Simulation summary

Task: estimate the r²SCAN+rVV10 result for the ligand transfer F* + AlCl(CH3)2 → Cl* + AlF(CH3)2, which hands Cl to a top Zn atom (originally bonded to 4 F and 1 O; already with 1 Cl in place of as many F) on fluorinated wurtzite ZnO(10-10), with 11.9 F per nm² (1.34 nm² cell) (remark: the surface is metastable, as it has a lower form).
Answer: length of the newly formed Cl-Zn bond in the product 2.31 Å